Relaxed structures from a DFT study of these cases:
- the etch step (*Ge)(*GeH)2GeBr + Br2(g) → (*Ge)(*GeH)GeBr2 + *GeHBr (Br2 breaking the Ge-Ge chain bond) on Ge(110), with one H on each top Ge atom
- the etch step Br2(g) → Br (held as an anion, near the surface but with no covalent bond to it) + Br (on the site's own Ge and its neighbour Ge), with the surface's Ge-Ge (the named bond) parted (the first reaction of Br2 near the Ge-Ge chain bond of (*Ge)(*GeH)2GeBr) on Ge(110), with one H on each top Ge atom

They can include metastable forms and reference structures, such as a clean host or a free molecule. Learned potentials proposed many of the starting structures, and made any amorphous part.

A slab (Br3Ge60H23), relaxed in r2SCAN+rVV10 with the first 24 atoms held:
86
Lattice="11.9997 0 0 0 11.3135 0 0 0 25" pbc="T T F"
H 2 0.518 6
H 6 0.518 6
H 10 0.518 6
H 0 3.724 6
H 4 3.724 6
H 8 3.724 6
H 2 6.175 6
H 6 6.175 6
H 10 6.175 6
H 0 9.381 6
H 4 9.381 6
H 8 9.381 6
Ge 2 1.414 7.253
Ge 6 1.414 7.253
Ge 10 1.414 7.253
Ge 0 2.828 7.253
Ge 4 2.828 7.253
Ge 8 2.828 7.253
Ge 2 7.071 7.253
Ge 6 7.071 7.253
Ge 10 7.071 7.253
Ge 0 8.485 7.253
Ge 4 8.485 7.253
Ge 8 8.485 7.253
Ge 5.998 0.007 9.24
Ge 9.989 0 9.23
Ge 4.002 4.24 9.239
Ge 7.999 4.244 9.232
Ge 0.002 4.25 9.234
Ge 2.007 5.66 9.234
Ge 5.999 5.652 9.231
Ge 9.995 5.658 9.236
Ge 4.009 9.897 9.234
Ge 7.991 9.897 9.234
Ge 11.995 9.908 9.227
Ge 2.008 11.312 9.238
Ge 2.011 1.42 11.234
Ge 9.992 1.422 11.218
Ge 0.003 2.817 11.212
Ge 4.048 2.787 11.21
Ge 7.952 2.783 11.188
Ge 2.01 7.104 11.206
Ge 6.001 7.088 11.207
Ge 9.977 7.076 11.228
Ge 11.99 8.481 11.209
Ge 6.002 1.307 11.305
Ge 4.02 8.525 11.258
Ge 7.985 8.518 11.255
Ge 4.031 4.318 13.13
Ge 7.946 4.25 13.143
Ge 0.004 4.217 13.21
Ge 10 5.634 13.22
Ge 1.977 5.688 13.198
Ge 0.001 9.905 13.185
Ge 4.163 9.992 13.227
Ge 7.864 9.983 13.22
Ge 2.057 11.245 13.175
Ge 9.959 11.249 13.152
Ge 6.01 5.736 13.251
Ge 6.017 0.322 13.578
Ge 10.045 1.318 15.135
Ge 11.988 8.486 15.149
Ge 1.958 1.294 15.182
Ge 11.997 2.746 15.167
Ge 8.334 3.026 15.221
Ge 3.398 3.236 15.22
Ge 2.001 7.135 15.16
Ge 6.017 7.15 15.239
Ge 10 7.089 15.168
Ge 3.999 8.512 15.161
Ge 8.034 8.507 15.158
H 2.533 4.289 15.945
H 8.811 4.075 16.255
H 9.983 0.501 16.439
H 1.974 6.292 16.449
H 8.118 9.338 16.449
H 11.975 9.378 16.407
H 2.036 0.519 16.504
H 11.983 3.596 16.451
H 6.03 6.221 16.467
H 10.024 6.236 16.45
H 3.93 9.344 16.456
Ge 6.865 2.068 16.955
Br 5.977 11.272 17.234
Br 4.843 3.441 17.297
Br 7.92 2.506 18.981

A slab (BrGe60H23), relaxed in r2SCAN+rVV10 with the first 24 atoms held:
84
Lattice="11.9997 0 0 0 11.3135 0 0 0 27.5" pbc="T T F"
H 2 0.518 6
H 6 0.518 6
H 10 0.518 6
H 0 3.724 6
H 4 3.724 6
H 8 3.724 6
H 2 6.175 6
H 6 6.175 6
H 10 6.175 6
H 0 9.381 6
H 4 9.381 6
H 8 9.381 6
Ge 2 1.414 7.253
Ge 6 1.414 7.253
Ge 10 1.414 7.253
Ge 0 2.828 7.253
Ge 4 2.828 7.253
Ge 8 2.828 7.253
Ge 2 7.071 7.253
Ge 6 7.071 7.253
Ge 10 7.071 7.253
Ge 0 8.485 7.253
Ge 4 8.485 7.253
Ge 8 8.485 7.253
Ge 9.998 -0.001 9.232
Ge 0 4.242 9.233
Ge 4.001 4.243 9.233
Ge 7.998 4.243 9.233
Ge 2 5.656 9.232
Ge 6 5.658 9.235
Ge 10 5.656 9.232
Ge 0 9.904 9.231
Ge 4 9.898 9.236
Ge 8 9.898 9.236
Ge 2.002 11.312 9.232
Ge 6 11.31 9.232
Ge 2.002 1.409 11.226
Ge 6 1.41 11.227
Ge 9.997 1.409 11.226
Ge 0 2.819 11.219
Ge 4.001 2.828 11.225
Ge 7.999 2.828 11.225
Ge 1.996 7.076 11.219
Ge 6 7.074 11.228
Ge 10.003 7.075 11.219
Ge -0.001 8.493 11.222
Ge 3.999 8.489 11.232
Ge 8 8.489 11.232
Ge 2 -0.001 13.224
Ge 10 0 13.224
Ge 0 4.229 13.209
Ge 3.997 4.259 13.205
Ge 8.003 4.259 13.204
Ge 1.987 5.654 13.202
Ge 6 5.67 13.226
Ge 10.012 5.655 13.202
Ge 0 9.897 13.224
Ge 3.992 9.889 13.241
Ge 8.008 9.889 13.24
Ge 6 11.291 13.219
Ge 6 1.503 15.128
Ge 1.998 1.426 15.198
Ge 10.002 1.426 15.199
Ge 0 2.813 15.191
Ge 3.972 2.843 15.187
Ge 8.029 2.843 15.184
Ge 1.992 7.064 15.18
Ge 6.001 7.089 15.21
Ge 10.006 7.065 15.179
Ge 0 8.456 15.189
Ge 3.985 8.45 15.209
Ge 8.015 8.452 15.21
H 0.002 3.716 16.438
H 4.005 3.723 16.449
H 7.996 3.722 16.446
H 1.978 6.157 16.425
H 6.001 6.173 16.449
H 10.018 6.158 16.424
H -0.001 9.348 16.444
H 2.011 0.538 16.454
H 9.99 0.538 16.455
H 3.936 9.332 16.464
H 8.064 9.334 16.465
Br 6.003 0.231 17.118

A slab (Br3Ge60H23), relaxed in r2SCAN+rVV10 with the first 24 atoms held:
86
Lattice="11.9997 0 0 0 11.3135 0 0 0 27.5" pbc="T T F"
H 2 0.518 6
H 6 0.518 6
H 10 0.518 6
H 0 3.724 6
H 4 3.724 6
H 8 3.724 6
H 2 6.175 6
H 6 6.175 6
H 10 6.175 6
H 0 9.381 6
H 4 9.381 6
H 8 9.381 6
Ge 2 1.414 7.253
Ge 6 1.414 7.253
Ge 10 1.414 7.253
Ge 0 2.828 7.253
Ge 4 2.828 7.253
Ge 8 2.828 7.253
Ge 2 7.071 7.253
Ge 6 7.071 7.253
Ge 10 7.071 7.253
Ge 0 8.485 7.253
Ge 4 8.485 7.253
Ge 8 8.485 7.253
Ge 0 4.242 9.234
Ge 4.001 4.244 9.231
Ge 7.999 4.244 9.231
Ge 2 5.657 9.233
Ge 6 5.659 9.236
Ge 9.999 5.657 9.233
Ge 0 9.903 9.231
Ge 3.999 9.898 9.237
Ge 8 9.898 9.237
Ge 2.001 11.311 9.232
Ge 6 11.309 9.233
Ge 9.998 11.311 9.232
Ge 2.001 1.406 11.227
Ge 6 1.41 11.228
Ge 9.998 1.406 11.228
Ge 0 2.818 11.221
Ge 4 2.825 11.22
Ge 8 2.825 11.219
Ge 1.997 7.077 11.221
Ge 6 7.074 11.229
Ge 10.002 7.076 11.221
Ge 0 8.494 11.223
Ge 4.001 8.49 11.234
Ge 7.999 8.49 11.235
Ge 0 4.228 13.21
Ge 3.997 4.256 13.195
Ge 8.004 4.257 13.195
Ge 1.988 5.654 13.203
Ge 6 5.667 13.225
Ge 10.012 5.654 13.204
Ge 0 9.895 13.226
Ge 3.993 9.887 13.247
Ge 8.007 9.887 13.247
Ge 2 11.311 13.226
Ge 6 11.296 13.229
Ge 9.999 11.311 13.226
Ge 6.001 1.541 15.121
Ge 1.998 1.426 15.198
Ge 10.002 1.426 15.198
Ge 0 2.812 15.194
Ge 3.955 2.863 15.19
Ge 8.046 2.862 15.189
Ge 1.992 7.061 15.184
Ge 6 7.071 15.218
Ge 10.007 7.061 15.185
Ge 3.989 8.44 15.211
Ge 8.011 8.442 15.211
Ge 0 8.452 15.191
H 0.001 3.715 16.441
H 3.962 3.772 16.427
H 8.039 3.772 16.424
H 1.979 6.153 16.427
H 10.017 6.152 16.427
H 0 9.347 16.445
H 2.017 0.541 16.456
H 9.983 0.541 16.456
H 6.001 6.155 16.453
H 3.943 9.325 16.465
H 8.057 9.327 16.465
Br 6.001 0.207 17.12
Br 6.008 2.761 18.654
Br 6.011 4.908 19.593

A slab (Br3Ge60H23), relaxed in r2SCAN+rVV10 with the first 24 atoms held:
86
Lattice="11.9997 0 0 0 11.3135 0 0 0 27.5" pbc="T T F"
H 2 0.518 6
H 6 0.518 6
H 10 0.518 6
H 0 3.724 6
H 4 3.724 6
H 8 3.724 6
H 2 6.175 6
H 6 6.175 6
H 10 6.175 6
H 0 9.381 6
H 4 9.381 6
H 8 9.381 6
Ge 2 1.414 7.253
Ge 6 1.414 7.253
Ge 10 1.414 7.253
Ge 0 2.828 7.253
Ge 4 2.828 7.253
Ge 8 2.828 7.253
Ge 2 7.071 7.253
Ge 6 7.071 7.253
Ge 10 7.071 7.253
Ge 0 8.485 7.253
Ge 4 8.485 7.253
Ge 8 8.485 7.253
Ge 9.997 -0.001 9.233
Ge 0 4.243 9.233
Ge 4.001 4.246 9.231
Ge 7.999 4.242 9.234
Ge 1.999 5.657 9.233
Ge 6.001 5.659 9.236
Ge 9.999 5.655 9.232
Ge 4 9.898 9.237
Ge 8 9.898 9.235
Ge 11.998 9.903 9.232
Ge 2.002 11.311 9.232
Ge 5.999 11.31 9.232
Ge 1.999 1.409 11.227
Ge 6.001 1.41 11.227
Ge 9.998 1.41 11.228
Ge -0.001 2.821 11.22
Ge 4.001 2.823 11.219
Ge 7.999 2.828 11.228
Ge 1.996 7.076 11.221
Ge 6 7.074 11.229
Ge 10 7.071 11.22
Ge 4 8.489 11.235
Ge 8 8.49 11.233
Ge 11.996 8.49 11.222
Ge 10 0.003 13.226
Ge 11.997 4.228 13.212
Ge 3.997 4.276 13.189
Ge 8.001 4.256 13.211
Ge 1.981 5.658 13.208
Ge 6.007 5.678 13.235
Ge 10.009 5.655 13.208
Ge 3.995 9.885 13.247
Ge 8.011 9.893 13.238
Ge 11.993 9.888 13.227
Ge 1.996 11.299 13.215
Ge 6 11.294 13.22
Ge 6.009 1.496 15.144
Ge 3.953 2.798 15.125
Ge 1.967 1.404 15.195
Ge 9.992 1.426 15.204
Ge 11.988 2.814 15.196
Ge 8.025 2.854 15.205
Ge 2 7.059 15.191
Ge 6.013 7.099 15.219
Ge 10.006 7.066 15.184
Ge 0.004 8.448 15.194
Ge 3.99 8.448 15.218
Ge 8.023 8.463 15.207
H 0.005 3.714 16.445
H 3.906 3.736 16.406
H 1.991 6.147 16.431
H 10.013 6.156 16.426
H 0.002 9.347 16.444
H 2.007 0.525 16.455
H 9.987 0.534 16.456
H 8 3.735 16.463
H 6.029 6.186 16.453
H 3.93 9.332 16.469
H 8.078 9.347 16.46
Br 5.988 0.198 17.101
Br 4.887 4.056 18.119
Br 5.981 4.714 20.116

A slab (Br3Ge60H23), relaxed in r2SCAN+rVV10 with the first 24 atoms held:
86
Lattice="11.9997 0 0 0 11.3135 0 0 0 27.5" pbc="T T F"
H 2 0.518 6
H 6 0.518 6
H 10 0.518 6
H 0 3.724 6
H 4 3.724 6
H 8 3.724 6
H 2 6.175 6
H 6 6.175 6
H 10 6.175 6
H 0 9.381 6
H 4 9.381 6
H 8 9.381 6
Ge 2 1.414 7.253
Ge 6 1.414 7.253
Ge 10 1.414 7.253
Ge 0 2.828 7.253
Ge 4 2.828 7.253
Ge 8 2.828 7.253
Ge 2 7.071 7.253
Ge 6 7.071 7.253
Ge 10 7.071 7.253
Ge 0 8.485 7.253
Ge 4 8.485 7.253
Ge 8 8.485 7.253
Ge 0 4.243 9.231
Ge 4.001 4.244 9.233
Ge 7.999 4.244 9.233
Ge 2 5.657 9.233
Ge 6 5.658 9.236
Ge 10 5.657 9.233
Ge 0 9.904 9.231
Ge 4 9.899 9.236
Ge 8 9.898 9.236
Ge 2.002 11.312 9.232
Ge 6 11.31 9.233
Ge 9.997 11.311 9.233
Ge 2.002 1.408 11.225
Ge 6 1.41 11.229
Ge 9.998 1.408 11.227
Ge 0 2.818 11.213
Ge 4 2.826 11.225
Ge 8 2.827 11.225
Ge 1.996 7.077 11.22
Ge 5.999 7.076 11.228
Ge 10.003 7.077 11.22
Ge 0 8.496 11.226
Ge 3.998 8.491 11.234
Ge 8.001 8.489 11.233
Ge 1.999 0.01 13.229
Ge 10 0.001 13.228
Ge -0.001 4.225 13.201
Ge 3.995 4.261 13.203
Ge 8.004 4.259 13.204
Ge 1.984 5.654 13.202
Ge 6 5.668 13.224
Ge 10.014 5.655 13.203
Ge 0.003 9.901 13.228
Ge 3.987 9.891 13.243
Ge 8.009 9.887 13.243
Ge 5.999 11.288 13.22
Ge 6 1.506 15.125
Ge 1.994 1.434 15.208
Ge 10.003 1.43 15.202
Ge 3.972 2.845 15.185
Ge 8.029 2.845 15.188
Ge 11.996 2.823 15.192
Ge 1.993 7.059 15.184
Ge 5.999 7.088 15.206
Ge 10.01 7.063 15.184
Ge 3.983 8.449 15.209
Ge 8.016 8.449 15.211
Ge 0.003 8.456 15.192
H 2.008 0.528 16.449
H 4.018 3.729 16.447
H 11.986 3.76 16.411
H 1.979 6.149 16.428
H 5.998 6.173 16.446
H 10.026 6.155 16.428
H 0.004 9.347 16.448
H 9.988 0.54 16.458
H 7.995 3.725 16.45
H 3.939 9.328 16.466
H 8.058 9.333 16.466
Br 5.986 0.246 17.123
Br 2.015 2.883 18.764
Br 0.084 1.662 18.934

A slab (Br3Ge60H23), relaxed in r2SCAN+rVV10 with the first 24 atoms held:
86
Lattice="11.9997 0 0 0 11.3135 0 0 0 27.5" pbc="T T F"
H 2 0.518 6
H 6 0.518 6
H 10 0.518 6
H 0 3.724 6
H 4 3.724 6
H 8 3.724 6
H 2 6.175 6
H 6 6.175 6
H 10 6.175 6
H 0 9.381 6
H 4 9.381 6
H 8 9.381 6
Ge 2 1.414 7.253
Ge 6 1.414 7.253
Ge 10 1.414 7.253
Ge 0 2.828 7.253
Ge 4 2.828 7.253
Ge 8 2.828 7.253
Ge 2 7.071 7.253
Ge 6 7.071 7.253
Ge 10 7.071 7.253
Ge 0 8.485 7.253
Ge 4 8.485 7.253
Ge 8 8.485 7.253
Ge 9.997 -0.001 9.232
Ge 4 4.243 9.234
Ge 7.999 4.243 9.234
Ge 11.999 4.243 9.233
Ge 1.999 5.656 9.232
Ge 5.999 5.655 9.233
Ge 9.999 5.657 9.233
Ge -0.001 9.903 9.231
Ge 3.999 9.899 9.235
Ge 7.999 9.899 9.236
Ge 2 11.312 9.233
Ge 5.999 11.311 9.233
Ge 1.997 1.411 11.225
Ge 5.999 1.41 11.228
Ge 9.997 1.409 11.226
Ge 3.998 2.826 11.225
Ge 7.998 2.828 11.226
Ge 11.996 2.823 11.221
Ge 1.994 7.074 11.22
Ge 6 7.079 11.222
Ge 10.002 7.074 11.222
Ge -0.001 8.493 11.224
Ge 3.995 8.489 11.232
Ge 8.002 8.491 11.234
Ge 1.992 0.009 13.226
Ge 10.002 0 13.222
Ge 8.009 4.25 13.213
Ge 11.995 4.228 13.214
Ge 3.986 4.252 13.208
Ge 5.997 5.649 13.209
Ge 1.982 5.655 13.206
Ge 10.009 5.658 13.209
Ge -0.001 9.896 13.225
Ge 3.986 9.902 13.23
Ge 8.01 9.889 13.243
Ge 6.002 11.294 13.222
Ge 6.003 1.5 15.134
Ge 5.978 7.137 15.144
Ge 1.997 1.431 15.205
Ge 10.005 1.418 15.199
Ge 3.975 2.843 15.194
Ge 8.034 2.834 15.195
Ge 11.996 2.814 15.199
Ge 1.977 7.064 15.185
Ge 10.004 7.054 15.197
Ge 3.95 8.474 15.206
Ge 8.021 8.454 15.221
Ge 11.987 8.459 15.192
H 4.01 3.732 16.449
H 11.99 3.719 16.444
H 10.035 6.147 16.438
H 1.978 6.164 16.434
H 5.911 6.182 16.415
H 11.994 9.353 16.446
H 2.008 0.535 16.454
H 9.996 0.525 16.451
H 8.013 3.713 16.453
H 3.932 9.347 16.467
H 8.035 9.331 16.477
Br 5.995 0.218 17.11
Br 7.131 6.061 18.036
Br 8.529 5.69 19.915

A slab (Br3Ge60H23), relaxed in r2SCAN+rVV10 with the first 24 atoms held:
86
Lattice="11.9997 0 0 0 11.3135 0 0 0 25" pbc="T T F"
H 2 0.518 6
H 6 0.518 6
H 10 0.518 6
H 0 3.724 6
H 4 3.724 6
H 8 3.724 6
H 2 6.175 6
H 6 6.175 6
H 10 6.175 6
H 0 9.381 6
H 4 9.381 6
H 8 9.381 6
Ge 2 1.414 7.253
Ge 6 1.414 7.253
Ge 10 1.414 7.253
Ge 0 2.828 7.253
Ge 4 2.828 7.253
Ge 8 2.828 7.253
Ge 2 7.071 7.253
Ge 6 7.071 7.253
Ge 10 7.071 7.253
Ge 0 8.485 7.253
Ge 4 8.485 7.253
Ge 8 8.485 7.253
Ge 4.01 4.243 9.238
Ge 11.984 4.244 9.217
Ge 1.993 5.64 9.219
Ge 6.01 5.657 9.234
Ge 9.985 5.661 9.234
Ge 0.006 9.914 9.219
Ge 4.014 9.906 9.22
Ge 7.993 9.904 9.243
Ge 2.01 11.308 9.213
Ge 9.994 11.311 9.237
Ge 6.006 0.014 9.27
Ge 7.991 4.224 9.257
Ge 2.003 1.415 11.184
Ge 9.993 1.396 11.242
Ge 4.001 2.818 11.231
Ge 11.992 2.811 11.182
Ge 2.006 7.07 11.186
Ge 6.02 7.068 11.225
Ge 10.004 7.13 11.188
Ge 0.015 8.511 11.206
Ge 4.004 8.455 11.172
Ge 5.983 1.391 11.332
Ge 7.997 2.805 11.273
Ge 7.993 8.53 11.266
Ge 0.016 4.286 13.101
Ge 10.041 5.715 13.149
Ge 2.002 0.004 13.158
Ge 4.031 4.235 13.214
Ge 8.04 4.292 13.213
Ge 2.016 5.649 13.161
Ge 6.015 5.65 13.217
Ge 3.921 9.81 13.177
Ge 11.994 9.932 13.196
Ge 9.975 0.015 13.266
Ge 7.978 9.89 13.333
Ge 5.902 11.206 13.333
Ge 2.032 1.454 15.092
Ge 0.132 2.903 15.051
Ge 1.957 7.028 15.144
Ge 10.06 7.102 15.148
Ge 3.95 8.377 15.133
Ge 0.028 8.503 15.148
Ge 10.202 1.457 15.225
Ge 5.966 7.053 15.182
Ge 8.007 8.362 15.237
Ge 4.006 2.893 15.264
Ge 8.731 3.392 15.389
Ge 5.531 0.994 15.575
H 9.784 4.435 15.786
H 1.783 0.589 16.326
H 0.187 3.782 16.313
H 1.917 6.127 16.39
H 5.876 6.185 16.438
H 10.161 6.275 16.438
H 3.907 9.232 16.394
H 0.057 9.372 16.418
H 10.412 0.63 16.498
H 3.881 3.767 16.519
H 8.048 9.107 16.57
Br 7.541 0.437 16.665
Br 7.237 3.847 17.148
Br 4.317 0.182 17.464
